{"formula": "gaseous Zr(OEt)3⁻", "case": "singlet, anion of: triethoxozirconium", "xc": "ωB97X-D3(BJ)", "center–ligand internuclear distance R(Zr–O) [Å]": 1.958, "smallest ∠(O–Zr–O) [deg]": 119, "largest angle subtended at Zr by two O atoms [deg]": 121}
{"formula": "the third intermediate in the aqueous cleavage of the Zr-O bond of ZrF3-OZr(OH)3 (a cluster model of ZrO2) by H3PO4", "case": "3 further explicit waters, etchant at 1 mol/L, a path on which the metal first binds the new group; at this point: with the bond whole and a new group other than water on the metal", "xc": "B3LYP-D4/C-PCM", "Zr–O(leaving group) distance [Å]": 2.158}
{"formula": "fifth transition state in the aqueous cleavage of the Zr-O bond of Zr(OH)3-OZr(OH)3 (a cluster model of ZrO2) by HO2⁻ (keeping its O-O bond)", "case": "3 further explicit waters, etchant at 1 mol/L, a path on which the metal first binds the new group; at this point: Zr-O breaks", "xc": "B3LYP-D4/C-PCM", "Zr–O(leaving group) distance [Å]": 3.104, "unsigned wavenumber of the imaginary mode [cm-1]": 95}
{"formula": "first TS of the aqueous ZrF3-OZr(OH)3 + H3PO4 reaction (Zr-O bond breaking, cluster model of ZrO2)", "case": "3 further explicit waters, etchant at 1 mol/L, a path on which the metal first binds the new group; at this point: Zr-O forms", "xc": "B3LYP-D4/C-PCM", "Zr–O(leaving group) distance [Å]": 1.937, "unsigned wavenumber of the imaginary mode [cm-1]": 94, "bond-forming Zr–O distance [Å]": 3.016, "forming bond–leaving group bond angle [deg]": 77}